GeSb2Se2Te2 [R3m]
functional: SevenNet-l3i5 (machine-learned potential)
remark: doubtful: it includes the strain energy of another functional's geometry
E_f: -0.1 eV atom⁻¹

Al3As3BiGa [R3m], (11-20)-oriented surface, thickness t = 8.3 Å
functional: DFT-PBEsol
surface energy per unit area: 0.6 J m-2

Hf3O8Zr [Pmm2], neutral oxygen monovacancy (V_O) (site 6 of 6), 24-atom supercell, referenced to the pure elements
functional: DFT-PBE
E_f: 5.8 eV

Ga2InP3 [P3m1], (11-20)-oriented surface, thickness t = 7.9 Å
functional: PBEsol+D3
ionization potential (IP): 5.3 eV

CGe4Si5 [R3m], (11-20)-oriented surface, thickness t = 3.8 Å
functional: DFT (LDA)
calculated smallest valence-to-conduction band gap at the same k-point: 0.700 eV

HgLiTe [Pnma]
functional: PET-OMAD-S (machine-learned potential)
atomic volume: 23 A^3/atom

gold (Au), (0 0 1)-oriented surface, thickness t = 12.5 Å
functional: DFT-PBE
surface energy per unit area: 0.9 J m-2
lab value: Au (fcc, Fm-3m): mean surface energy = 1.4 J/m² (solid surface tension)

Hf4S5Se3 [Cm], sheet, 1 layer
functional: r2SCAN+D3(BJ)
E_f: -1.7 eV atom⁻¹

titanium nitride (TiN), oxygen-for-nitrogen substitution (O_N), sublattice concentration 1/16
functional: DFT-PBEsol
lattice parameter a: 4.209 angstrom
mean dopant-site bond length (CN = 6): 2.196 angstrom
per-atom volume change ΔV/V0: 0.309 %

GeO4Si [P2_1/c], (0 1 0)-oriented surface, thickness t = 8.7 Å
functional: HSE06@PBE
calculated band-gap energy: 4.6 eV

MgNa2S2 [P-4m2]
functional: DFT-PBEsol
static εr: 7

FeB-type HfSi [Pnma], (100) surface, 13.7 Å film
functional: DFT-r2SCAN
surface energy per unit area: 2.6 J m-2

BiRb3 [P6_3/mmc]
functional: DFT-PBE
E_f: -0.3 eV atom⁻¹

Pb2SSe [R-3m]
functional: DFT-PBEsol
E_f: -0.5 eV atom⁻¹

1T-FeCl2 [P-3m1], sheet, 4 layers
functional: DFT (LDA)
magnetic moment: 1.3 Bohr magnetons per atom

1T-hafnium disulfide, two-dimensional crystal, 3 layers thick
functional: HSE06@PBE
calculated band-gap energy: 2.0 eV
lab value: bulk HfS2 (P-3m1): band gap = 1.9 eV